With rev-vdW-DF2//r2SCAN+rVV10, we obtain for the reaction Hf-O-H* + GaMe3 → Hf-O-GaMe2* + CH4 (next cycle's ligand exchange; following O-H* + HfCl4 → O-HfCl3* + HCl and then O-HfCl3* + H2O → O-HfCl2(OH)* + HCl and then O-HfCl2(OH)* + H2O → O-HfCl(OH)2* + HCl and then O-HfCl(OH)2* + H2O → O-Hf(OH)3* + HCl; the grafted Hf is bonded to one O and one OH of the surface) on α-cristobalite SiO$_2$(101) terminated by 4.9 non-geminal single silanol groups per nm² (cell cross-section 1.63 nm² parallel to the surface) (remark: not checked against measurements) a reactant adsorption energy (negative if bound) of -0.69 eV, an energy of the separated products relative to the separated reactants of -1.35 eV, an energy of the separated products relative to the separated reactants, at the best site found of -1.46 eV, an energy of the adsorbed products relative to the separated reactants, before desorption of -1.43 eV and an energy required to desorb the gaseous product of 0.09 eV.

With HSE06-D3(BJ)//r2SCAN+rVV10 with a ωB97M-V cluster correction, we obtain for the etch step (*Si)3Si• + CH2F2(g) → (*Si)3SiF + CH2F(g) (the dangling bond taking F from CH2F2) on F-terminated Si(111) with one F per top-layer Si atom (simulation cell with a 1.15 nm² cross-section parallel to the surface) (remark: not checked against measurements) a reactant adsorption energy before reaction (negative means binding) of -0.22 eV, a ΔE (separated reactants → separated products) of -0.51 eV, a ΔE from separated reactants to adsorbed products, prior to desorption of -0.61 eV and an E$_{des}$(product) of 0.10 eV.